Calculated properties

Butanethiol adsorbed on amorphous SiO2 with 4.1 F per nm² (1.45 nm² cell) was studied in HSE06-D3(BJ)//r2SCAN+rVV10 (remark: not checked against measurements; one patch of a glass that a learned potential made; the slab has a lower form), where its energy of molecular adsorption, with negative values meaning bound equals -0.73 eV.
Within binary-encounter-Bethe (BEB) theory on Hartree-Fock orbitals with an ωB97M-V threshold, gaseous SiN (name: silicon mononitride) (remark: not checked against measurements) is found to have a total electron-impact ionization cross section Q_ion(100 eV) of 4.58 Å², a total electron-impact ionization cross section Q_ion(200 eV) of 3.52 Å², a total electron-impact ionization cross section Q_ion(500 eV) of 2.01 Å² and a total electron-impact ionization cross section Q_ion(1000 eV) of 1.21 Å².
the gas-phase dissociative electron attachment e⁻ + PhOMe → C7H7O⁻ (SMILES [CH2]Oc1ccccc1) + H (parent molecule: anisole) was studied in B2GP-PLYP-D3(BJ)//ωB97X-D3(BJ) (remark: not checked against measurements), where its 0 K thermochemical threshold energy equals 3.59 eV.
F interstitial in an amorphous Ga-Zn mixed oxide (Ga:Zn = 1:2 by moles of metal) (-1 charge state, F as fluoride coordinated to three Zn atoms at 2.03, 2.04 and 2.20 Å) was studied in DFT (r2SCAN) (remark: a learned potential made the glass), where its harmonic frequency of the defect's highest localized mode with the host clamped equals 310 cm^-1 and its Bader effective charge of that F equals -0.79 e.
Within scalar-relativistic MP2, an isolated pair of neutral Tc and Te atoms (lowest electronic state found, relative to the separate atoms) (remark: not checked against measurements) is found to have an interatomic potential at 0.35 Å of 8631.3 eV, an interatomic potential at 0.4 Å of 5940.7 eV, an interatomic potential at 0.45 Å of 4279.8 eV, an interatomic potential at 0.5 Å of 3185.0 eV, an interatomic potential at 0.6 Å of 1826.5 eV and an interatomic potential at 0.7 Å of 1051.7 eV.
Within PBEsol + transition-state theory with r2SCAN vibrations, the Cu adatom on Al-terminated D513 Cu2Al3(0001) (surface atoms displaced to the lowest-energy structure found in the as-cut cell) (remark: the same calculation in r2SCAN missed its lab check on pure metals' adatoms; this form of the face wouldn't be stable in equilibrium) is found to have a log10 D_defect (cm²/s) at 300 °C of -12.5.
Within LC-ωPBE-D3(BJ)/SMD//B3LYP-D4, the silicon nitride wet-etch step in which water, aided by NH3, cleaves the Si-N bond of the model cluster Si(NH2)3-N(SiH3)2 in aqueous solution (associative pathway, 3 additional explicit waters, etchant concentration 1 mol/L) (remark: this method missed its lab check) is found to have a ΔG of the reactant complex vs. separated reactants (25 °C) of 21.6 kJ/mol, a relative Gibbs energy of TS1 (Si-O bond forming and H transfer, 25 °C, separated reactants taken as zero) of 65.3 kJ/mol, a G_rel of the 1st intermediate (adduct, T = 25 °C, referenced to separated reactants) of 66.9 kJ/mol, a relative free energy of the second transition structure (H transfer) at 25 °C, with the sum of the isolated reactants set to zero of 67.1 kJ/mol, a ΔG(separated reactants → adduct Int2) at 25 °C of 9.7 kJ/mol and a G_rel of the 3rd intermediate (adduct, T = 25 °C, zero at isolated reactants) of 37.7 kJ/mol.
Off-center O on Rh's site in Rh [Fm-3m] was studied in RPBE + defect scattering theory, where its residual resistivity per atomic percent in the dilute limit equals 3.93 μΩ cm per at.%.
Within r2SCAN+rVV10, the reaction Si2H6(g) + H* → SiH3* + SiH4(g) (exchange with a surface group; the molecule's Si atom gives one of its own H atoms to the leaving group, and takes the surface's) at a surface Si atom that is rebonded to a step on H-terminated Si(001)-(2×1) with rebonded SB steps (slab model with a 4.73 nm² lateral cell) is found to have a zero-point correction to Ea from the adsorbed state of -0.05 eV, a zero-point vibrational contribution to the energy of the activated complex, relative to the separated reactants of -0.01 eV, a ZPE correction to the adsorption energy of the unreacted adsorbed state of 0.03 eV and a ZPE correction to the reaction energy, separated reactants → separated products of -0.01 eV.
Within RPBE//rev-vdW-DF2, the reaction Al(N(CH3)2)2(Cp)* → Al(N(CH3)2)(Cp)* + N(CH3)2* on Al-terminated Al3Ta(110) is found to have a forward barrier Ea,fwd, referenced to the adsorbed reactant of 0.50 eV and a TS energy vs. gas-phase reactant of -0.53 eV.
aqueous [Fe(C5H7O2)(H2O)4]⁺ (octahedral, quintet, ligand bound by 2 carbonyl O; ligand, in any protonation state: acetylacetonate) was studied in B3LYP-D4/C-PCM with 12 explicit outer waters, where its mean bond length from Fe to the ligand's carbonyl O equals 2.080 Å, its average iron–water bond length equals 2.189 Å, its total number of HBs donated to the outer solvating waters equals 8 and its number of hydrogen bonds accepted from outer-sphere water molecules equals 5.
Within harmonic transition-state theory on optB88-vdW//rev-vdW-DF2, the reaction CH3CH2CH2* → CH3CHCH2* + H* on Al/Ni-terminated NiAl(110) (remark: the same calculation in rev-vdW-DF2 missed its lab check on barriers) is found to have a log10 k_fwd (s⁻¹) at 200 °C of 6.1, a log10 k_fwd (s⁻¹) at 300 °C of 7.3, a log10 k_fwd (s⁻¹) at 400 °C of 8.1 and a log10 of the reverse reaction rate per site in s⁻¹ at unit coverages and 300 °C of 7.7.